Relaxed structures from a DFT study of F at the coincidence interface of Rh(111) with O-terminated α-quartz SiO2(0001)

They can include metastable forms and reference structures, such as a clean host or a free molecule. Learned potentials proposed many of the starting structures, and made any amorphous part.

A periodic cell (FO48Rh92Si20), relaxed in r2SCAN with the first 25 atoms held:
161
Lattice="9.4058 2.3273 0 -6.7184 6.982 0 1.2485 0.1723 25.9086" pbc="T T T"
Si 6.759 2.801 22.11
Si -1.368 5.138 22.058
Si 3.538 5.823 22.062
Si 2.086 1.313 22.208
O 3.373 4.377 22.746
O -1.417 3.805 22.944
O 6.399 4.162 22.872
O -1.533 6.417 23.088
O -4.511 6.906 23.083
O 6.554 1.607 23.213
O 1.36 2.375 23.244
O 3.611 6.901 23.314
Rh -2.983 6.443 24.559
Rh 3.714 4.147 24.734
Rh -0.254 1.803 24.829
Rh 5.121 1.808 24.815
Rh 1.062 4.144 24.845
Rh 6.403 4.155 24.824
Rh -0.327 6.392 24.82
Rh 5.032 6.444 24.834
Rh 1.053 8.769 24.837
Rh 3.719 8.832 24.817
Rh 2.431 1.874 24.937
Rh -1.655 4.065 24.865
Rh 2.333 6.461 24.858
Rh 2.517 0.871 1.041
Rh 3.834 3.203 1.031
Rh 6.529 3.213 1.035
Rh -2.913 5.526 1.049
Rh -0.21 5.521 1.027
Rh 5.148 5.528 1.042
Rh 1.161 7.867 1.045
Rh -0.183 0.855 1.101
Rh -1.552 3.203 1.097
Rh 1.167 3.21 1.106
Rh 2.487 5.523 1.109
Rh -1.536 7.839 1.113
Rh 3.853 7.86 1.055
Rh 2.507 2.408 3.244
Rh 7.876 2.404 3.236
Rh -4.223 4.749 3.23
Rh 3.846 4.735 3.247
Rh -0.187 7.057 3.249
Rh -0.183 2.41 3.258
Rh 5.197 2.408 3.266
Rh -1.541 4.73 3.266
Rh 1.155 4.744 3.26
Rh 6.537 4.732 3.253
Rh -5.557 7.062 3.251
Rh -2.861 7.062 3.279
Rh 2.501 7.06 3.284
Rh 1.173 1.642 5.447
Rh 6.539 1.641 5.448
Rh -2.872 3.963 5.44
Rh -0.178 3.971 5.441
Rh 2.512 3.965 5.446
Rh 5.197 3.968 5.442
Rh 7.889 3.964 5.443
Rh 3.856 1.639 5.456
Rh -4.209 6.293 5.453
Rh -1.518 6.289 5.452
Rh 1.176 6.297 5.455
Rh 3.852 6.293 5.458
Rh 2.514 8.622 5.454
Rh -0.168 0.873 7.632
Rh 2.513 0.863 7.64
Rh -1.506 3.198 7.636
Rh 1.169 3.204 7.64
Rh 3.859 3.204 7.635
Rh 6.558 3.197 7.643
Rh -2.851 5.511 7.644
Rh -0.157 5.526 7.625
Rh 5.208 5.531 7.619
Rh -1.506 7.842 7.647
Rh 1.187 7.853 7.642
Rh 2.515 5.518 7.691
Rh 3.86 7.845 7.664
Rh -0.185 2.412 9.81
Rh 2.551 2.403 9.812
Rh 5.217 2.427 9.773
Rh 7.888 2.4 9.825
Rh -1.489 4.705 9.84
Rh 3.846 4.733 9.841
Rh 6.548 4.725 9.84
Rh -5.524 7.061 9.827
Rh -2.852 7.06 9.798
Rh -0.152 7.056 9.794
Rh 5.217 7.07 9.811
Rh 1.208 4.728 9.882
Rh 2.541 7.043 9.895
Rh 3.914 1.622 11.896
Rh 1.187 1.789 11.918
Rh -2.81 3.969 11.946
Rh 5.216 3.967 11.94
Rh -1.508 6.254 11.896
Rh 6.546 1.668 11.967
Rh -0.15 4.008 12.042
Rh 7.882 3.96 12.006
Rh 3.921 6.325 12.008
Rh 2.457 8.593 11.98
Rh 1.151 6.392 12.068
Rh 2.511 4.043 12.194
Rh -4.095 6.287 12.162
O 1.121 0.247 12.991
O 5.158 1.391 13.749
O 3.977 3.658 13.688
O 5.517 5.968 13.653
O 1.165 4.049 13.8
O 8.023 3.587 13.943
O 0.493 6.584 14.154
O -3.578 6.187 14.327
Rh -1.552 6.487 14.355
Si 4.458 2.533 14.743
F 2.754 8.453 14.837
Si -3.534 4.637 14.864
Si 1.227 5.306 14.852
Si 8.935 2.961 15.082
O -1.915 4.63 15.33
O 2.705 5.755 15.312
O 0.758 1.596 15.495
O 3.346 1.776 15.63
O 5.547 3.185 15.728
O 0.477 4.854 16.226
O 5.06 6.508 16.166
O 8.055 2.699 16.398
Si 2.007 1.513 16.504
Si 3.568 6.076 16.639
Si -1.022 4.597 16.739
Si 6.543 2.65 16.882
O -0.6 8.118 17.231
O -4.768 7.067 17.272
O -1.245 3.153 17.382
O 3.572 4.74 17.536
O 1.939 2.65 17.639
O 3.043 7.293 17.565
O -1.461 5.762 17.774
O 6.461 3.591 18.183
Si 3.751 8.534 18.334
Si 2.634 3.826 18.483
Si -0.98 7.156 18.47
Si 7.278 4.908 18.623
O 9.275 2.393 19.027
O 6.195 6.017 18.988
O 1.437 4.666 19.151
O -2.182 7.823 19.316
O 0.302 6.962 19.434
O 4.715 8.049 19.529
O 3.574 3.259 19.649
O 8.272 4.631 19.865
Si 1.057 5.784 20.247
Si 5.665 6.937 20.189
Si 9.097 3.317 20.341
Si 4.368 2.069 20.372
O 5.82 2.577 20.821
O 1.172 1.314 20.879
O -2.504 5.317 20.929
O 2.359 6.296 21.04
O 4.898 5.992 21.225
O 0.065 5.171 21.34
O 8.282 2.647 21.559
O 3.578 1.617 21.7

A slab (FO48Rh92Si20), relaxed in r2SCAN with the first 25 atoms held:
161
Lattice="9.4058 2.3273 0 -6.7184 6.982 0 0 0 39.36" pbc="T T F"
Si 6.759 2.801 15.211
Si -1.368 5.138 15.159
Si 3.538 5.823 15.162
Si 2.086 1.313 15.308
O 3.373 4.377 15.846
O -1.417 3.805 16.044
O 6.399 4.162 15.973
O -1.533 6.417 16.189
O -4.511 6.906 16.183
O 1.36 2.375 16.344
O -0.164 8.589 16.314
O 3.611 6.901 16.414
Rh -2.983 6.443 17.659
Rh 3.714 4.147 17.835
Rh -0.254 1.803 17.93
Rh 5.121 1.808 17.916
Rh 1.062 4.144 17.946
Rh 6.403 4.155 17.924
Rh -0.327 6.392 17.92
Rh 5.032 6.444 17.935
Rh -5.687 6.505 17.917
Rh 1.053 8.769 17.938
Rh 2.431 1.874 18.037
Rh -1.655 4.065 17.965
Rh 2.333 6.461 17.959
O -1.008 1.523 6.525
O 3.759 2.568 6.522
O -4.146 4.895 6.539
O 0.38 6.107 6.499
O 3.198 3.74 7.47
O -4.701 6.043 7.517
O -0.066 7.269 7.524
O -1.517 2.645 7.561
Si 0.858 6.035 8.043
Si -0.591 1.414 8.086
Si 4.126 2.561 8.098
Si -3.801 4.828 8.118
O 2.368 6.277 8.491
O 0.897 1.685 8.585
O 5.585 2.908 8.635
O -2.351 5.136 8.696
O 3.456 1.51 9.122
O 8.156 2.642 9.066
O 0.23 5.001 9.105
O 4.897 6.104 9.115
Si 1.97 1.363 9.742
Si 6.691 2.545 9.747
Si 3.394 5.96 9.691
Si -1.219 4.814 9.791
O 3.217 4.478 10.315
O -4.934 6.851 10.319
O -0.269 8.047 10.333
O -1.295 3.297 10.352
O 3.127 7.01 10.893
O 1.786 2.401 10.974
O 6.607 3.579 10.986
O -1.405 5.822 11.042
Si -5.677 6.042 11.511
Si -2.098 2.58 11.568
Si 2.478 3.737 11.559
Si -0.883 7.244 11.598
O -3.243 3.576 12.082
O 1.358 4.684 12.22
O 2.533 9.228 12.166
O -2.122 8.008 12.3
O 3.555 3.381 12.708
O -4.617 5.714 12.672
O 0.302 7.035 12.677
O -1.087 2.245 12.791
Si -3.703 4.544 13.283
Si -0.312 0.957 13.398
Si 4.353 2.175 13.425
Si 1.047 5.783 13.367
O 5.796 2.666 13.923
O 1.147 1.295 13.987
O -2.453 5.267 13.987
O 2.384 6.27 14.119
O 4.922 5.984 14.359
O 0.096 5.159 14.495
O 8.266 2.673 14.641
O 3.553 1.639 14.726
Rh 5.074 3.373 20.045
Rh 7.77 3.382 20.047
Rh 1.03 5.691 20.044
Rh 1.056 1.028 20.119
Rh 3.757 1.039 20.054
Rh -3.014 3.374 20.058
Rh -0.314 3.373 20.117
Rh 2.403 3.378 20.122
Rh -4.314 5.701 20.071
Rh -1.672 5.696 20.06
Rh 3.727 5.69 20.123
Rh -0.296 8.009 20.128
Rh 2.404 8.039 20.059
Rh -1.639 2.572 22.277
Rh 1.047 2.578 22.29
Rh 3.737 2.572 22.259
Rh 6.426 2.576 22.285
Rh 9.105 2.571 22.258
Rh -2.987 4.916 22.253
Rh -0.307 4.899 22.291
Rh 2.388 4.909 22.282
Rh 5.078 4.901 22.266
Rh -4.328 7.228 22.27
Rh -1.629 7.231 22.292
Rh 1.042 7.225 22.275
Rh 3.731 7.227 22.296
Rh -0.297 1.8 24.471
Rh 2.398 1.797 24.478
Rh 5.076 1.797 24.479
Rh -1.65 4.131 24.474
Rh 1.043 4.13 24.476
Rh 3.736 4.122 24.466
Rh 6.418 4.128 24.466
Rh -5.67 6.455 24.471
Rh -2.985 6.454 24.471
Rh -0.299 6.454 24.484
Rh 2.391 6.458 24.476
Rh 5.077 6.454 24.474
Rh 1.043 8.783 24.477
Rh 1.04 1.031 26.671
Rh 3.731 1.027 26.678
Rh -2.983 3.349 26.664
Rh -0.294 3.349 26.684
Rh 2.384 3.361 26.671
Rh 5.075 3.353 26.674
Rh 7.767 3.357 26.675
Rh -4.33 5.679 26.681
Rh -1.636 5.676 26.683
Rh 1.047 5.686 26.677
Rh 3.735 5.681 26.685
Rh -0.292 8.014 26.695
Rh 2.397 8.015 26.67
Rh 2.391 4.907 28.849
Rh -1.643 2.587 28.859
Rh 1.056 2.576 28.859
Rh 3.737 2.572 28.86
Rh 6.415 2.577 28.867
Rh 9.104 2.578 28.853
Rh -2.981 4.911 28.858
Rh -0.299 4.914 28.866
Rh 5.081 4.904 28.85
Rh -4.319 7.232 28.86
Rh -1.642 7.233 28.859
Rh 1.043 7.234 28.863
Rh 3.736 7.235 28.855
Rh -0.295 1.803 31.008
Rh 2.377 1.805 31.013
Rh 5.072 1.903 31.039
Rh -1.639 4.121 31.016
Rh 1.048 4.122 31.011
Rh 3.727 4.139 31.01
Rh 6.428 4.138 31.013
Rh -3.069 6.402 31.037
Rh -0.208 6.415 31.041
Rh 5.071 6.446 31.011
Rh -5.683 6.46 31.01
Rh 2.401 6.46 31.01
Rh 1.055 8.797 31.015
Rh -1.646 7.233 32.819
F -1.65 7.233 34.681

A slab (FO48Rh92Si20, net moment 4 μB), relaxed in r2SCAN with the first 25 atoms held:
161
Lattice="9.4058 2.3273 0 -6.7184 6.982 0 0 0 39.36" pbc="T T F"
Si 6.759 2.801 15.211
Si -1.368 5.138 15.159
Si 3.538 5.823 15.162
Si 2.086 1.313 15.308
O 3.373 4.377 15.846
O -1.417 3.805 16.044
O 6.399 4.162 15.973
O -1.533 6.417 16.189
O -4.511 6.906 16.183
O 1.36 2.375 16.344
O -0.164 8.589 16.314
O 3.611 6.901 16.414
Rh -2.983 6.443 17.659
Rh 3.714 4.147 17.835
Rh -0.254 1.803 17.93
Rh 5.121 1.808 17.916
Rh 1.062 4.144 17.946
Rh 6.403 4.155 17.924
Rh -0.327 6.392 17.92
Rh 5.032 6.444 17.935
Rh -5.687 6.505 17.917
Rh 1.053 8.769 17.938
Rh 2.431 1.874 18.037
Rh -1.655 4.065 17.965
Rh 2.333 6.461 17.959
O -1.005 1.522 6.525
O 3.76 2.567 6.522
O -4.149 4.895 6.54
O 0.38 6.108 6.499
O 3.199 3.739 7.469
O -4.702 6.044 7.519
O -0.065 7.27 7.523
O -1.517 2.644 7.559
Si 0.858 6.036 8.043
Si -0.59 1.414 8.086
Si 4.126 2.56 8.099
Si -3.802 4.829 8.119
O 2.367 6.277 8.492
O 0.897 1.688 8.587
O 5.585 2.907 8.636
O -2.352 5.136 8.695
O 3.456 1.51 9.123
O 8.157 2.642 9.066
O 0.229 5.002 9.106
O 4.897 6.104 9.116
Si 1.97 1.363 9.743
Si 6.692 2.545 9.748
Si 3.394 5.959 9.692
Si -1.22 4.815 9.791
O 3.216 4.477 10.315
O -4.936 6.85 10.318
O -0.267 8.047 10.335
O -1.295 3.298 10.352
O 3.127 7.009 10.894
O 1.787 2.399 10.977
O 6.607 3.58 10.986
O -1.407 5.823 11.041
Si -5.677 6.042 11.511
Si -2.098 2.58 11.568
Si 2.478 3.737 11.56
Si -0.884 7.244 11.598
O -3.244 3.576 12.082
O 1.357 4.684 12.22
O 2.532 9.227 12.166
O -2.123 8.01 12.299
O 3.555 3.382 12.709
O -4.616 5.714 12.672
O 0.3 7.034 12.679
O -1.087 2.245 12.791
Si -3.703 4.544 13.283
Si -0.312 0.957 13.398
Si 4.353 2.176 13.425
Si 1.046 5.782 13.368
O 5.796 2.666 13.923
O 1.147 1.295 13.987
O -2.452 5.267 13.986
O 2.384 6.27 14.118
O 4.922 5.985 14.36
O 0.097 5.158 14.496
O 8.267 2.674 14.641
O 3.553 1.639 14.726
Rh 5.075 3.373 20.045
Rh 7.77 3.383 20.048
Rh 1.03 5.692 20.043
Rh 1.055 1.028 20.118
Rh 3.758 1.04 20.055
Rh -3.014 3.374 20.058
Rh -0.313 3.373 20.117
Rh 2.404 3.379 20.122
Rh -4.314 5.702 20.07
Rh -1.671 5.696 20.061
Rh 3.727 5.691 20.123
Rh -0.295 8.01 20.128
Rh 2.404 8.039 20.059
Rh -1.638 2.573 22.277
Rh 1.047 2.579 22.288
Rh 3.736 2.573 22.264
Rh 6.426 2.577 22.285
Rh 9.106 2.572 22.259
Rh -2.987 4.917 22.251
Rh -0.307 4.901 22.289
Rh 2.39 4.911 22.283
Rh 5.08 4.901 22.267
Rh -4.327 7.229 22.266
Rh -1.629 7.233 22.293
Rh 1.044 7.226 22.275
Rh 3.733 7.228 22.295
Rh -0.295 1.796 24.472
Rh 2.397 1.798 24.474
Rh 5.079 1.8 24.48
Rh -1.649 4.13 24.47
Rh 1.043 4.135 24.472
Rh 3.738 4.125 24.468
Rh 6.422 4.131 24.473
Rh -5.671 6.454 24.473
Rh -2.984 6.455 24.47
Rh -0.299 6.457 24.483
Rh 2.392 6.462 24.476
Rh 5.078 6.456 24.474
Rh 1.045 8.785 24.481
Rh 1.046 1.032 26.667
Rh 3.73 1.027 26.677
Rh -0.297 3.343 26.672
Rh -2.983 3.353 26.667
Rh 2.378 3.365 26.665
Rh 5.073 3.355 26.672
Rh 7.77 3.352 26.683
Rh -4.33 5.683 26.681
Rh -1.637 5.678 26.678
Rh 1.047 5.686 26.672
Rh 3.737 5.684 26.685
Rh -0.295 8.013 26.699
Rh 2.398 8.018 26.681
Rh 1.048 2.567 28.85
Rh 3.726 2.577 28.843
Rh -0.303 4.903 28.846
Rh 2.389 4.913 28.843
Rh -1.642 2.581 28.856
Rh 6.425 2.579 28.869
Rh 9.088 2.564 28.905
Rh -2.978 4.914 28.857
Rh 5.084 4.909 28.853
Rh -4.322 7.232 28.862
Rh -1.647 7.231 28.865
Rh 1.048 7.242 28.862
Rh 3.739 7.24 28.859
Rh -0.293 1.811 31.013
Rh 2.382 1.809 31.009
Rh 5.039 1.921 30.985
Rh -1.634 4.127 31.014
Rh 1.053 4.115 31.002
Rh 3.727 4.15 31.001
Rh 6.423 4.158 31.009
Rh -0.204 6.374 30.986
Rh -5.651 6.461 31.024
Rh 2.417 6.452 31.005
Rh 5.088 6.472 31.017
Rh -3.02 6.431 31.113
Rh 1.046 8.792 31.119
Rh -1.343 7.404 32.831
F 0.475 8.46 33.169
